DFT results

| compound | system | method | remark | result |
|---|---|---|---|---|
| α-cristobalite SiO2(101) surface with 4.9 single silanol groups/nm² | reaction O-Si(NMe2)3* + H2O → O-Si(NMe2)2(OH)* + HNMe2 (co-reactant's ligand exchange; following O-H* + Si(NMe2)4 → O-Si(NMe2)3* + HNMe2; the grafted Si is bonded to one O of the surface), simulation box cross-sectional area: 1.63 nm2 | HSE06-D3(BJ)//r2SCAN+rVV10 | r2SCAN+rVV10 missed its lab check on barriers | ΔE‡ relative to the adsorbed reactants 1.31 eV; TS energy relative to isolated reactants 0.61 eV; reverse barrier from the adsorbed products 1.43 eV |
| β-Si3N4(0001) with 6.0 NH2 and 6.0 NH per nm² | reaction N-H* + P(NMe2)3 → N-P(NMe2)2* + HNMe2 (first ligand exchange), 1.50 nm² cell | RPBE//r2SCAN+rVV10 | r2SCAN+rVV10 missed its lab check on barriers | ΔE‡ relative to the adsorbed reactants 2.38 eV; TS energy relative to isolated reactants 2.65 eV; reverse barrier from the adsorbed products 2.22 eV; overall barrier for reaction and desorption, taken as the largest uphill energy difference from any earlier to any later state 2.65 eV |
| H-saturated Si(100)-2×1 (two H per dimer, one on each Si) | reaction Si-H* + Ta(NMe2)5 → Si-NMe2* + TaH(NMe2)4 (ligand's swap with surface hydrogen), simulation box cross-sectional area: 1.18 nm2 | RPBE//r2SCAN+rVV10 | not checked against measurements | ΔE‡ relative to the adsorbed reactants 1.84 eV; TS energy relative to isolated reactants 2.46 eV; reverse barrier from the adsorbed products 0.07 eV; overall barrier for reaction and desorption, taken as the largest uphill energy difference from any earlier to any later state 2.46 eV |
| hydroxylated m-HfO2(-111) with 2.3 terminal and 2.3 bridging OH groups per nm² | reaction O-Co(C5H5)* + H2O → O-Co(OH)* + CpH (co-reactant's ligand exchange; following O-H* + CoCp2 → O-Co(C5H5)* + CpH; the grafted Co is bonded to two O of the surface), slab model with a 1.31 nm² lateral cell | rev-vdW-DF2//r2SCAN+rVV10 | r2SCAN+rVV10 missed its lab check on barriers; a spin crossing wasn't calculated; the barrier may be largely the molecule's release from another site | activation energy with respect to the adsorbed reactant 1.11 eV; ETS relative to separated reactants -0.06 eV; reverse barrier from the adsorbed products 0.62 eV; energetic span of the reaction path, desorption included (largest rise from any state to a later one) 2.15 eV |
| Ge(100)-(2×1), with one H on each dimer atom | etch step (*Ge)2(*GeH)GeF + H2O(g) → (*Ge)2GeF(OH) + *GeH2 (H2O breaking the Ge-Ge dimer bond), 1.28 nm² cell | RPBE//r2SCAN+rVV10 | r2SCAN+rVV10 missed its lab check on barriers | reaction barrier measured from the adsorbed initial state 1.15 eV |
| hydrogen-passivated Si0.5Ge0.5(100)-2×1 surface with a single H bonded to every dimer atom | etch step (*GeH)(*Si)2Si(OH) + H2O(g) → (*GeH)(*Si)Si(OH)2 + *SiH (H2O breaking the Si-Si back bond), Si site with initial bond lengths Si–O 1.66 Å, Si–Si 2.35 and 2.36 Å, Si–Ge 2.47 Å, cleavage of the 2.36 Å bond, 1.22 nm² surface cell | RPBE//r2SCAN+rVV10 | r2SCAN+rVV10 missed its lab check on barriers; one random arrangement of the alloy | reaction barrier measured from the adsorbed initial state 1.68 eV; TS energy relative to isolated reactants 1.54 eV; backward barrier 1.47 eV |